Computed values

r2SCAN+SOC predicts that the W-Ir-In compound WIr2In (P4/mmm) has a formation energy of -0.22 eV per atom.
HSE06 hybrid DFT gives vanadium titanium molybdenum oxide (V2TiMoO8) (Immm) (remark: doubtful: it includes the strain energy of another functional's geometry) a formation energy of -2.53 eV per atom.